With PBEsol, we obtain for CoFe3N4 [Pc, no. 7] an average of the 4 shortest interatomic distances from the Co site of 1.826 angstrom.